r2SCAN run on scandium palladium silicide Sc2PdSi in P2_1/m finished: minimum palladium–silicon bond distance d_min = 2.61 angstrom, minimum scandium–palladium bond distance d_min = 2.77 angstrom, minimum scandium–silicon bond distance d_min = 2.79 angstrom
r2SCAN run on barium zinc germanide Ba2Zn5Ge in Cmcm finished: minimum zinc–germanium bond distance d_min = 2.57 angstrom, NN Zn–Zn separation = 2.58 angstrom, minimum barium–zinc bond distance d_min = 3.27 angstrom
r2SCAN run on SrRhCu in C2/m finished: NN Cu–Cu separation = 2.45 angstrom, minimum rhodium–copper bond distance d_min = 2.48 angstrom, minimum strontium–copper bond distance d_min = 3.10 angstrom
r2SCAN run on iridium silicide Ir2Si in Fm-3m finished: minimum iridium–silicon bond distance d_min = 2.43 angstrom
r2SCAN+rVV10 run on rhombohedral Pb3(PO4)2 finished: minimum phosphorus–oxygen bond distance d_min = 1.54 angstrom, minimum lead–oxygen bond distance d_min = 2.36 angstrom
r2SCAN run on intermetallic Cr2Rh3Pt4 in C2/m finished: minimum chromium–rhodium bond distance d_min = 2.64 angstrom, minimum rhodium–platinum bond distance d_min = 2.70 angstrom, NN Pt–Pt separation = 2.71 angstrom
r2SCAN run on ordered Sr0.25Ca0.75Pt2 in R3m finished: NN Pt–Pt separation = 2.70 angstrom, minimum calcium–platinum bond distance d_min = 3.14 angstrom, minimum strontium–platinum bond distance d_min = 3.19 angstrom
r2SCAN run on Gd3Os in Pnma finished: minimum gadolinium–osmium bond distance d_min = 2.76 angstrom
r2SCAN run on yttrium gallium germanide Y3Ga4Ge2 in P-62m finished: minimum gallium–germanium bond distance d_min = 2.69 angstrom, NN Ga–Ga separation = 2.78 angstrom, minimum yttrium–gallium bond distance d_min = 2.78 angstrom
r2SCAN run on YAgSn in P63mc finished: minimum silver–tin bond distance d_min = 2.81 angstrom, minimum yttrium–silver bond distance d_min = 3.05 angstrom
r2SCAN+rVV10 run on BaRhGe in P4/nmm finished: minimum rhodium–germanium bond distance d_min = 2.45 angstrom, minimum barium–germanium bond distance d_min = 3.35 angstrom
r2SCAN run on intermetallic Ca2PtGa12 in P4/mmm finished: NN Ga–Ga separation = 2.44 angstrom, minimum platinum–gallium bond distance d_min = 2.57 angstrom, minimum calcium–gallium bond distance d_min = 3.19 angstrom
r2SCAN run on 6H-perovskite Ba3EuRu2O9 finished: minimum ruthenium–oxygen bond distance d_min = 1.91 angstrom, minimum europium–oxygen bond distance d_min = 2.27 angstrom, minimum barium–oxygen bond distance d_min = 2.85 angstrom
r2SCAN+U run on francium lithium manganese fluoride Fr2LiMn3F12 in R-3 finished: minimum manganese–fluorine bond distance d_min = 1.82 angstrom, minimum lithium–fluorine bond distance d_min = 2.03 angstrom, minimum francium–fluorine bond distance d_min = 3.19 angstrom
r2SCAN run on CaCdP2O7 in P-1 finished: minimum phosphorus–oxygen bond distance d_min = 1.50 angstrom, minimum cadmium–oxygen bond distance d_min = 2.27 angstrom, minimum calcium–oxygen bond distance d_min = 2.35 angstrom
r2SCAN+rVV10 run on C23H22BrN3O3 in P1 finished: minimum hydrogen–nitrogen bond distance d_min = 1.01 angstrom, minimum carbon–hydrogen bond distance d_min = 1.08 angstrom, minimum carbon–oxygen bond distance d_min = 1.21 angstrom, minimum carbon–nitrogen bond distance d_min = 1.32 angstrom, NN C–C separation = 1.37 angstrom, NN N–N separation = 1.37 angstrom
r2SCAN run on Ba2ScPaO6 in Fm-3m finished: minimum scandium–oxygen bond distance d_min = 2.11 angstrom, minimum protactinium–oxygen bond distance d_min = 2.17 angstrom, minimum barium–oxygen bond distance d_min = 3.03 angstrom
r2SCAN run on Y3Co2Zn9 in Immm finished: NN Zn–Zn separation = 2.49 angstrom, minimum cobalt–zinc bond distance d_min = 2.51 angstrom, minimum yttrium–zinc bond distance d_min = 2.95 angstrom, minimum yttrium–cobalt bond distance d_min = 2.97 angstrom
r2SCAN run on Nd4MnOSe6 in P6_3mc finished: minimum neodymium–oxygen bond distance d_min = 2.35 angstrom, minimum manganese–selenium bond distance d_min = 2.65 angstrom, minimum neodymium–selenium bond distance d_min = 2.92 angstrom
r2SCAN+rVV10 run on GeSi2H in P-3m1 finished: minimum silicon–hydrogen bond distance d_min = 1.49 angstrom, NN Si–Si separation = 2.36 angstrom, minimum germanium–silicon bond distance d_min = 2.40 angstrom
r2SCAN run on K2Po(OH)6 in R-3 finished: minimum oxygen–hydrogen bond distance d_min = 0.98 angstrom, minimum polonium–oxygen bond distance d_min = 2.26 angstrom, minimum potassium–oxygen bond distance d_min = 2.81 angstrom
r2SCAN+rVV10 run on cesium thallium indium chloride Cs2TlInCl6 in Fm-3m finished: minimum indium–chlorine bond distance d_min = 2.51 angstrom, minimum thallium–chlorine bond distance d_min = 2.98 angstrom, minimum cesium–chlorine bond distance d_min = 3.89 angstrom
r2SCAN run on cadmium protactinium oxide CdPa4O10 in I4/m finished: minimum protactinium–oxygen bond distance d_min = 2.31 angstrom, minimum cadmium–oxygen bond distance d_min = 2.43 angstrom
r2SCAN run on Au2InAl in P21/m finished: minimum gold–aluminum bond distance d_min = 2.56 angstrom, minimum gold–indium bond distance d_min = 2.82 angstrom